Hf$_2$TlB$_3$ (space group P-6m2) / r2SCAN meta-GGA / magnetic moment 0.0 μB/atom
Hg(UO2)2(SeO4)3 (space group P-1) / r2SCAN+rVV10 / magnetic moment 0.0 μB/atom
LiLaH$_2$O (space group Pnma) / r2SCAN meta-GGA / magnetic moment 0.0 μB/atom
Lu2FeCo5B2 (space group P4/mbm) / r2SCAN meta-GGA / magnetic moment 0.5 μB/atom
Na$_{13}$Nb$_4$O$_{17}$ (space group P-1) / r2SCAN meta-GGA / magnetic moment 0.0 μB/atom
Fe$_4$B (space group P-42$_1$c) / r2SCAN meta-GGA / magnetic moment 2.1 μB/atom [experimental value: Fe4B (amorphous): saturation moment per atom = 1.59 μB (per Fe atom, extrapolated to 0 K from 77 and 293 K, ballistic magnetisation)]
Sr2La2Bi3 (space group I213) / r2SCAN+rVV10 / magnetic moment 0.1 μB/atom
LaCo7Hg2 (space group R3m) / r2SCAN meta-GGA / magnetic moment 1.2 μB/atom
MgTiO3 (space group P21/c) / r2SCAN meta-GGA / magnetic moment 0.0 μB/atom
VTe (space group P4/nmm) / r2SCAN+rVV10 / magnetic moment 0.0 μB/atom
BaLaPd$_4$Si$_4$ (space group P4/mmm) / r2SCAN meta-GGA / magnetic moment 0.0 μB/atom
ScHfGe (space group I4/mmm) / r2SCAN meta-GGA / magnetic moment 0.0 μB/atom
CeYN$_2$ (space group R-3m) / DFT (PBEsol) / magnetic moment 0.0 μB/atom
CsBa$_2$La$_4$Al$_3$Ti$_2$Ta$_2$O$_{22}$ (space group P2$_1$/c) / r2SCAN meta-GGA / magnetic moment 0.0 μB/atom
sodium tetratitanate (space group P-3c1) / DFT (PBEsol) / magnetic moment 0.0 μB/atom
Ti$_2$Al$_3$N (space group P6$_3$/mmc) / DFT (PBEsol) / magnetic moment 0.0 μB/atom
Ba$_2$Sr$_2$O(O$_2$)$_3$ (space group P4/mmm) / HSE06 hybrid DFT / magnetic moment 0.0 μB/atom
Ca4CdO5 (space group R-3m) / r2SCAN+rVV10 / magnetic moment 0.0 μB/atom
CdAl2Br8 (space group Pc) / r2SCAN+rVV10 / magnetic moment 0.0 μB/atom
LiTlCd2Te4 (space group I-42m) / r2SCAN+rVV10 / magnetic moment 0.0 μB/atom
Co(PO2Cl2)Cl·H2O (space group P21/c) / r2SCAN+U+rVV10 / magnetic moment 0.0 μB/atom
Pt$_4$CuAl (space group Cmmm) / r2SCAN meta-GGA / magnetic moment 0.0 μB/atom
LaOs$_2$B$_2$ (space group Fddd) / r2SCAN meta-GGA / magnetic moment 0.0 μB/atom
Ni$_{20}$Zn$_2$GaB$_6$ (space group Fm-3m) / r2SCAN meta-GGA / magnetic moment 0.0 μB/atom
Cu$_4$Al$_4$Si$_7$Se$_{18}$ (space group C2) / r2SCAN+rVV10 / magnetic moment 0.0 μB/atom
NaCu$_5$S$_3$ (space group P6$_3$22) / r2SCAN+rVV10 / magnetic moment 0.0 μB/atom
Zr$_4$Fe$_7$Si (space group R-3m) / r2SCAN meta-GGA (remark: the magnetic order is undecided) / magnetic moment 1.0 μB/atom
Zr$_6$CO (space group R32) / r2SCAN meta-GGA / magnetic moment 0.0 μB/atom
aluminum monobromide (space group F-43m) / r2SCAN meta-GGA / magnetic moment 0.0 μB/atom
Hf$_2$NbOs$_4$Ga (space group P4/mmm) / r2SCAN meta-GGA / magnetic moment 0.0 μB/atom
CeCoGa (space group C2/m) / DFT (PBEsol) / magnetic moment 0.0 μB/atom
Ca2TaN3 (space group C2/c) / r2SCAN meta-GGA / magnetic moment 0.0 μB/atom